DFT (PBEsol) run on Ag₂F₄O₂Ru (C2/m), -1% biaxial strain in the (010) plane (remark: doubtful: it relaxed to a cell whose proportions differ from the given one's by over 8%) finished: volume = 15.4 Å³ per atom
r2SCAN meta-GGA run on K2FeRuO6 (R3m), -1% uniaxial strain along [0001] finished: volume = 13.5 Å³ per atom